Simulation summary

formula	symmetry	system	functional	remark	result
TiN(001)/m-HfO2(010)/TiN(001) (+3.7 O/nm²)	-	Ti atom (bonded to 1 H at 1.97 Å and 5 N at 2.02 to 2.17 Å; bonded to the added H; 4.1 Å into the electrode from the electrode's outer plane) at interstitial H (2.7 Å into the electrode from the electrode's outer plane) in a stack	LAK ΔSCF on r²SCAN geometries	atoms' shifts narrowly missed their lab check; one small model of the interface	Ti 2p BE shift vs. the same atom without the defect -0.19 eV
rutile TiO2	P42/mnm	Y on Ti's site, charge -1, atom: Ti with 6 O at 1.89 to 2.00 Å, 3.0 Å from the defect	HSE06 ΔSCF on r²SCAN geometries	such values missed their lab check, which had only other elements	Ti 2p core-level shift (CLS) referenced to the ideal bulk crystal -0.29 eV